bare alpha-Al2O3 (0001), F atom (bonded to Al of the surface; F-surface Al 1.64 Å) of the adsorbed product of the step WF5* → WF4* + F* (earlier: WF6 dissociates at its bond to F), coverage 0.73 per nm²
functional: r2SCAN+rVV10
remark: the product may have lower forms
height along the surface normal, measured from the adsorbate-free slab's topmost heavy atom: 2.4 Å

a-La2O3 on a-HfO2, O atom (bonded to 4 La at 2.35 to 2.54 Å; 2.4 Å from the defect's centre; 3.1 Å into the amorphous La2O3 from the interface) at an O vacancy (charge +2; 3.5 Å into the amorphous La2O3 from the interface) in a stack
functional: r2SCAN ΔSCF on HSE06 geometries
remark: atoms' shifts narrowly missed their lab check; one small model of the interface; includes a wider rearrangement of the stack
core-level shift (CLS) of O 1s from its mean binding energy inside the pristine (defect-free) amorphous La2O3: 0.29 eV

aminated monoclinic HfO2(001), with 3.8 bridging NH2 and 3.8 bridging OH per nm², F atom (in F2N; bonded to N; F-N 1.44 Å) of reacted NF3 (split into F2N (on N) and F (on Hf)), coverage 0.95 per nm²
functional: PBEsol ΔSCF on r2SCAN+rVV10 geometries
remark: its lab check passed, but had no case like this; the surface is metastable, as it has a lower form; other products may be lower; less sure, as electrons probably drifted into a level that the hole pulls down
F 1s core ionization energy (relative to the vacuum level of the surface with no adsorbate, calibrated using one experimental peak): 691.16 eV

wurtzite AlN, defect pair of N-site O and Al-site Ti, charge 0, spin 1, about Cs symmetry, nucleus: Al with 4 N at 1.85 to 1.90 Å, 3.19 Å from the atom with the most spin
functional: DD-PBE0 on HSE06 geometries
remark: the isotropic part lacks core polarization
a_iso(²⁷Al): 3.54 MHz
axial part b of the aluminum-27 hyperfine interaction (A∥ = A_iso + 2b): -0.41 MHz

amorphous phase of Na2Si2O5, reaction Na-O + H2 → Na-H + H-O of one molecule with one Na-O bond, at one 2.41 Å bond picked for a low transition state, with the attacked Na bonded to 4 O, and the leaving O to 1 Si and 4 Na at angles of 76°, 89°, 112° and 137° to the bond
functional: PBE0-D3(BJ) on r2SCAN+rVV10 geometries
remark: barely checked against measurements; a learned potential made the glass; other bonds change too; probably about 0.2 eV too low, to judge by coupled cluster on molecules; the search is unsure in glasses with a metal
transition-state energy relative to the gas-phase molecule and pristine glass: 1.33 eV

clean Mo(110), one impact of a neutral 75 eV Ar atom, incident along the normal, on a line that passes 0.87 Å from Mo at the top and 0.84 Å from Mo 2.1 Å below the top, slab at 0 K, at the moment of the greatest force on the projectile
functional: r2SCAN molecular dynamics
remark: one trajectory, not a mean
total force on the impinging particle: 116.3 eV/Å
projectile distance to the closest molybdenum atom: 1.36 Å
projectile position along the inward surface normal, with the highest host atom as zero: -0.90 Å
E_kin of the projectile: 36.67 eV

rock-salt MgO, defect pair of Mg-site B and a Mg vacancy, charge 0, spin 1/2, about Cs symmetry, nucleus: Mg with 6 O at 2.03 to 2.14 Å, 2.14 Å from the atom with the most spin, mean of 2 alike, the lower in isotropic coupling's size of 2 such
functional: DD-PBE0 on HSE06 geometries
remark: HSE06, which gave the structure, may spread the hole too far; the isotropic part lacks core polarization
A_iso(²⁵Mg): 1.85 MHz
anisotropic ²⁵Mg hyperfine coupling constant b (A∥ = a + 2b): -0.25 MHz

unsupported 16-cation-layer (011) slab cleaved from ferroelectric o-Hf0.5Zr0.5O2 (Pca21), polar axis c, Hf and Zr in alternate planes, bare
functional: r2SCAN+rVV10
remark: not checked against measurements; unsure, as the film's gap is nearly or fully closed in r2SCAN+rVV10; it may have no barrier to the lower form; only metastable
vacuum level on the side the polarization points toward minus that on the opposite side: -4.38 eV